Computed values

crystal, symmetry, method, minimum direct energy gap less the fundamental gap with the dielectric-dependent hybrid DD-r²SCANH [eV]
BaLuCuSe3, Cmcm, DD-r²SCANH with spin-orbit coupling, 0.29
Ca3Th3F16, P321, DD-r²SCANH with spin-orbit coupling, 0.00
ReBeCN, P63mc, DD-r²SCANH with spin-orbit coupling, 1.60
Al2TeO6, P321, DD-r²SCANH with spin-orbit coupling, 0.00
ordered Mg0.25Zn0.75O, Cm, DD-r²SCANH with spin-orbit coupling, 0.00
ordered Cs2Ba0.5Ca0.5H4, Cmmm, DD-r²SCANH with spin-orbit coupling, 0.01
Cu3Cd2Zn2Al3Te8Se2, C2, DD-r²SCANH with spin-orbit coupling, 0.00
Na2GeO3, Cmc21, DD-r²SCANH with spin-orbit coupling, 0.20
Ta2Ir2GaAs, I-42d, DD-r²SCANH with spin-orbit coupling, 0.00
Nb3MoTe6OF23, P1, DD-r²SCANH with spin-orbit coupling, 0.00
LiIn5Se8, P-42m, DD-r²SCANH with spin-orbit coupling, 0.00
Ra2ZnTeO6, R-3m, DD-r²SCANH with spin-orbit coupling, 0.03
K2Cu2HfTe4, P42/mcm, DD-r²SCANH with spin-orbit coupling, 0.11
GeS, Pm, DD-r²SCANH with spin-orbit coupling, 0.20
Al2O3, Pna21, DD-r²SCANH, 0.00
Sr5O4Te, Cmmm, DD-r²SCANH with spin-orbit coupling, 0.02